[transition-state theory on r2SCAN+rVV10] bare W(110) slab, tetrakis(dimethylamido)zirconium adsorbed on a full inhibitor layer of acetylacetone (enol) (bound by Hacac → C5H7O2* + ½ H2; 2.7 per nm²), less one molecule per cell,, surface cell area 1.48 nm², p = 10 Pa (remark: not checked against measurements; with estimated vibrations): log₁₀ of the equilibrium fractional surface coverage of the undissociated molecule at 250 °C, reactions excluded = -10.4
[CCSD(T)//PBE0-D3(BJ)] gas-phase reaction WOF → WO + F (remark: spin-orbit coupling is treated only roughly; a ground state's spin is unsure): reaction enthalpy at 298 K = 557.0 kJ mol⁻¹
[r2SCAN+rVV10] α-Al2O3 (0001), clean surface, etch step HBr(g) → Br (on 1 Al) + H (on 1 O) (HBr splitting its H-Br bond, starting over Al and O), surface unit cell of 1.37 nm² (remark: not checked against measurements): reaction energy from the separated reactants to the product = -2.14 eV, E(lowest product found) − E(separated reactants) for the same dissociation (product bonding may differ from the equation) = -2.25 eV
[DFT (r2SCAN)] low-density amorphous InGaZnO4 (5.53 g/cm³), In atom (bonded to 6 O; 2.89 Å from the defect) at an O vacancy holding one H (charge +1; as H on metal; the missing O was bonded to 2 In, 1 Ga and 1 Zn; nearest metals Ga at 1.7 Å, Zn at 2.0 Å, In at 2.6 Å, In at 2.9 Å and Ga at 3.2 Å) (remark: such values missed their lab check, which had only other elements; a learned potential made the glass; the sign means little, as η is near 1): QCC C_Q for In-115 = 190 MHz, asymmetry parameter η of the electric field gradient tensor = 0.90
[PBE0-D3(BJ)//ωB97X-D3(BJ)] dipolar dissociation (DD) channel e⁻ + VI2 → I⁻ + [VI]⁺ + e⁻ (gas phase) (remark: not checked against measurements): thermodynamic threshold energy at 0 K = 7.58 eV
[HSE06 ΔSCF on r2SCAN geometries] alpha-quartz SiO2, complex of a C-on-Si substitution and a Si monovacancy, charge 0, atom: C with 4 O at 1.36 to 1.48 Å, part of the defect (remark: such values missed their lab check): C 1s core-level shift with respect to C_Si in the 0 charge state = -0.42 eV
[rev-vdW-DF2] Al/Co-terminated CoAl(110) with adsorbed CH3N(CH2)CH2CHN(C)CH3 (remark: this method missed its lab check): formation energy (gas-phase references: CH4, NH3, H2) = 5.72 eV
[RPBE//rev-vdW-DF2] adlayer of MeCp on Si-terminated HfSi(210) (axes b < c < a), 1.07 nm² surface supercell (remark: not checked against measurements): adsorbate formation energy averaged over the layer, 0.9 nm⁻², with chemical potentials set by CH4(g) and H2(g) = 6.64 eV, adsorbate formation energy averaged over the layer, 1.9 nm⁻², with chemical potentials set by CH4(g) and H2(g) = 6.78 eV, adsorbate formation energy averaged over the layer, 2.8 nm⁻², with chemical potentials set by CH4(g) and H2(g) = 7.24 eV, adsorbate formation energy averaged over the layer, 3.7 nm⁻², with chemical potentials set by CH4(g) and H2(g) = 7.58 eV
[r2SCAN+rVV10] single W atom on freestanding 1H-MoSe2 monolayer with an Se divacancy formed by removing the top and bottom Se atoms of one column (remark: not checked against measurements; leaving the opening costs more): E_b for penetration through the sheet, from the landing site = 2.35 eV
[DFT (PBEsol)] (10-10) face of AlN whose topmost Al atoms each carry one NH2 and whose topmost N atoms each carry one H, band of the scissor of NH2 bonded to Al (4 modes per cell) at the reacting site before the step N-H* + Hf(NMe2)4 → N-Hf(NMe2)3* + HNMe2, 0.9 nm² supercell (remark: not checked against measurements; rough, from few k-points): infrared intensity per cell, sum of the two in-plane polarizations = 8.3 km/mol
[ωB97M-V//r2SCAN+rVV10] fluorinated β-Ga2O3(010), θ(F) = 11.6 nm⁻², reaction Ga* + 3 F* + Hacnac(g) → Ga vacancy + GaF2(acnac)(g) + HF(g) (acnac = 4-iminopent-2-en-2-olate) at a top Ga atom (originally bonded to 3 F and 2 O), surface unit cell of 1.37 nm² (remark: r2SCAN+rVV10 missed its lab check on which materials etch; the surface is metastable, as it has a lower form): ΔE_rxn per atom removed (overall reaction) = 3.75 eV
[PBE0-D3(BJ)//ωB97X-D3(BJ)] Cl-atom loss on electron ionization of gaseous NbCl5(OH2) (products: NbCl4(OH2)⁺ + Cl + 2 e⁻) (remark: not checked against measurements): thermodynamic threshold energy at 0 K = 10.32 eV
[DFT (PBEsol)] Ruddlesden-Popper Ca3Ti2O7, (001) film at -2% biaxial strain, space group Cmc21 (remark: not checked against measurements): minimum Γ-point optical phonon wavenumber (24-atom cell, without LO/TO splitting) = 115 cm⁻¹, highest zone-centre optical phonon frequency in the 24-atom cell without LO-TO splitting = 823 cm⁻¹
[LC-ωPBE-D3(BJ)/SMD//B3LYP-D4] the aqueous cleavage of the Al-N bond of [Al(OH)3-NH2]⁻ (a cluster model of AlN in an alkali) by HCl, 3 further explicit waters, etchant at 1 mol/L, its parts already together, a path on which the metal first binds the new group (remark: this method missed its lab check; includes the metal's uptake of water; the metal may hold too few waters): ΔG of the reactant complex vs. separated reactants (25 °C) = -110.5 kJ mol⁻¹, Gibbs free energy of the first transition state (Al-Cl bond formation) relative to the separated reactants at 25 °C = -100.2 kJ mol⁻¹, Gibbs free energy of the intermediate (bond intact, new non-water ligand on the metal) relative to the separated reactants at 25 °C = -110.7 kJ mol⁻¹, free energy of the second transition state (Al–N bond breaking) relative to the isolated reactants at 25 °C = -69.1 kJ mol⁻¹, relative Gibbs energy of the post-reaction complex (25 °C, separated reactants as zero) = -89.3 kJ mol⁻¹
[RPBE on rescaled r2SCAN geometries] hexagonal MoP (P-6m2, hexagonal), suspended (0001)-oriented film, 3.98 nm in thickness,, 25 atomic layers, Mo-terminated on both sides, T = 300 K, transport along [1-100] (remark: not checked against measurements): ballistic conductance per unit width for a Fermi level shift of -0.2 eV = 30.0 G₀/nm, ballistic conductance per unit width for a Fermi level shift of -0.1 eV = 30.8 G₀/nm, ballistic conductance per unit width for a Fermi level shift of +0.1 eV = 28.9 G₀/nm, ballistic conductance per unit width for a Fermi level shift of +0.2 eV = 28.2 G₀/nm
[B2GP-PLYP-D3(BJ)//ωB97X-D3(BJ)] the gas-phase dissociative electron attachment e⁻ + AlMe2(OSiMe3) → AlMe(OSiMe3)⁻ + CH3 (remark: not checked against measurements): thermodynamic threshold energy at 0 K = 2.39 eV
[r2SCAN+rVV10//rev-vdW-DF2] SiH3CH3(ads) on NbSi2(10-12) with Si termination (remark: the same calculation in rev-vdW-DF2 missed its lab check on binding energies): ΔG of adsorption at 200 °C and a pressure of 10 Pa, harmonic adsorbate model = 0.30 eV, ΔG of adsorption at 300 °C and a pressure of 10 Pa, harmonic adsorbate model = 0.55 eV, ΔG of adsorption at 400 °C and a pressure of 10 Pa, harmonic adsorbate model = 0.80 eV
[RPBE] cubic NiAl (Pm-3m, cubic), under uniaxial strain perpendicular to (100), in-plane lattice parameters fixed (remark: past the first instability in r2SCAN): true stress σ at a tensile strain of 57% = 28.9 GPa, true stress σ at a tensile strain of 60% = 28.7 GPa, true stress σ at a tensile strain of 63% = 28.4 GPa, true stress σ at a tensile strain of 66% = 28.0 GPa
[optB88-vdW//rev-vdW-DF2] SiCl2I2 adsorbed on Si-terminated C54-TiSi2(111) (remark: the same calculation in rev-vdW-DF2 missed its lab check on binding energies): ΔG of adsorption at 200 °C and a pressure of 10 Pa, harmonic adsorbate model = 0.64 eV, ΔG of adsorption at 300 °C and a pressure of 10 Pa, harmonic adsorbate model = 0.91 eV, ΔG of adsorption at 400 °C and a pressure of 10 Pa, harmonic adsorbate model = 1.17 eV
[r2SCAN + a Boltzmann-Landauer line model] a polycrystalline MnP-type NiSi interconnect line with a 0.5 nm nonconducting liner, trench twice as deep as wide, 295 K, diffuse walls, grains as long as the conductor is wide (remark: not checked against measurements; some of the line model's inputs missed their lab checks; the grain boundaries' resistance may not be converged; the grain boundaries' resistance may depend on the cell): line resistance per unit length at 8 nm trench width = 4850 Ω/μm, line resistance per unit length at 10 nm trench width = 2450 Ω/μm, line resistance per unit length at 15 nm trench width = 747 Ω/μm, line resistance per unit length at 20 nm trench width = 334 Ω/μm, line resistance per unit length at 50 nm trench width = 31.2 Ω/μm
[PBE0-D3(BJ)//ωB97X-D3(BJ)] gas-phase dissociation HfF4(NCMe) → HfF4 + MeCN, NCMe: acetonitrile (remark: not checked against measurements): bond dissociation energy D_0 = 0.78 eV
[DFT (r2SCAN)] interstitial H in amorphous In-Ga-Zn oxide (In:Ga:Zn = 2:1:1), 171-atom sample no. 8 (remark: a learned potential made the glass; the activation energy is too high, to judge by measurements): minimax barrier for long-range diffusion starting at the lowest-energy site, charge state +1 = 1.56 eV
[rev-vdW-DF2//r2SCAN+rVV10] otherwise clean Si(001)-2×1, with one Ga atom just under the site, reaction Cl* + H* → HCl(g) (recombinative desorption) at the two atoms of one dimer (Si-Cl and Si-H), 2.36 nm² cell (remark: not checked against measurements): overall reaction energy, products separated = 2.55 eV
[B2GP-PLYP-D3(BJ)//ωB97X-D3(BJ)] dissociative ionization of gaseous BCl3(PH3) to BCl3⁺ + PH3 + 2e⁻ by electron impact (remark: not checked against measurements): thermodynamic threshold energy at 0 K = 11.67 eV